Crystal, Symmetry, System, Functional, Remark, Result
Ba2Se3(010) surface, "P-1, No. 2", 14.7 Å film, r2SCAN, -, electron affinity 1.8 eV
MnFe5Ni4, P4mm, -, PBEsol, -, bulk modulus 205 GPa
Cs2GeCl5Br(100) surface, "I4mm, No. 107", 7.3 Å film, LDA, doubtful: it includes the strain energy of another functional's geometry, surface energy 0.2 J/m2
Ta2Se, "P4/nmm, No. 129", "Sb at the Ta position (13-fold site), 25% Sb", r2SCAN+D3(BJ), "doubtful: the average over energy may be far from the value at the Fermi level itself, and can even change the other way", density of states within about 0.4 eV of the Fermi level 0.520 states/eV per atom
Ir4Ni(10-11) surface, "R-3m, No. 166", 9.3 Å film, MACE-MPA-0 (machine-learned potential), -, surface energy 2.7 J/m2
VMo4(100) surface, "C2/m, No. 12", 18.9 Å film, MS-PBEl, doubtful: it includes the strain energy of another functional's geometry, surface energy 3.1 J/m2
NaP4N7, "C2/c, No. 15", "Sn at the P position (site 1 of 2), 1 in 16", HSE06, -, calculated widest gap near the Fermi level 3.279 eV; calculated gap between filled and empty levels 2.110 eV; net spin moment of the cell 1 μB; largest spin moment on one atom 0.484 μB
TaW3, Immm, "(010) surface, 6.7 Å film", HISS, doubtful: it includes the strain energy of another functional's geometry, surface energy 4.0 J/m2
Cs2RbCr3Se6, "Cm, No. 8", -, PET-OMat-S (machine-learned potential), -, formation energy -0.8 eV/atom
InMnGaF6(11-20) surface, "P312, No. 149", 10.9 Å film, PET-OMat-S (machine-learned potential), -, surface energy 0.3 J/m2
B20 PdAl, -, "Na at the Pd position, 1 in 16", LDA, doubtful: it includes the strain energy of another functional's geometry, substitution energy 2.9 eV
CdZnSiO4, "Cm, No. 8", "neutral Zn vacancy (6-fold site), 28-atom cell", PBEsol, -, mean outward shift of the defect site's first shell of neighbours 0.047 Å; largest shift of a host atom 0.269 Å
monoclinic InNbO4(010) surface, -, 17.4 Å film, HSE06, -, calculated band gap 4.8 eV
MgZrZn2, -, "(110)-oriented film, about 9 Å thick, with In for the outermost Mg", PBEsol, -, calculated band gap 0.0 eV
BaCuBiSe3, P21/m, "(010) surface, 8.3 Å film", r2SCAN+SOC, doubtful: it includes the strain energy of another functional's geometry, surface energy 0.4 J/m2
LaIrAs2(11-20) surface, "R-3m, No. 166", 10.2 Å film, PBEsol, -, work function 3.8 eV
Hf3TiN, "Amm2, No. 38", -, PET-OMAD-S (machine-learned potential), -, volume 17 Å³/atom
Co2Pt2Cu(110) surface, "Imm2, No. 44", 8.5 Å film, PBEsol, -, calculated band gap 0.0 eV
KCO2H(010) surface, "Cmcm, No. 63", 10.2 Å film, HSE06, -, electron affinity 1.4 eV
Sr2PdIn2(010) surface, "C2/m, No. 12", 8.8 Å film, r2SCAN, -, mean distance to the nearest neighbour 2.894 Å; distance between the film's outermost nuclei 7.238 Å; shortest distance between two atoms 2.649 Å
MgCdZnTe3, -, "(010)-oriented film, about 9 Å thick (on the ordered crystal's own axes)", GAM, -, ionization energy 5.3 eV
MgY2AlN, "P4/mmm, No. 123", "O at the N position, 1 in 8", LDA, doubtful: it includes the strain energy of another functional's geometry, substitution energy -2.7 eV
L12 MnPt3, Pm-3m, -, r2SCAN, doubtful, spin polarisation near the Fermi level 11.28 %
Sc4SnGeSe2, "P2/m, No. 10", -, PBEsol, -, density 5.203 g/cm³; mean distance to the nearest neighbour 2.735 Å; mean distance from Ge to its 6 nearest neighbours 2.726 Å; mean distance from Sn to its 6 nearest neighbours 2.820 Å